Ge1 Te3 Tl3 [R-3], temperature: 600, bands: hse06, carriers: holes, doping: 19 by perturbation theory (r²SCAN) → electronic permittivity, as AMSET was given it 13.8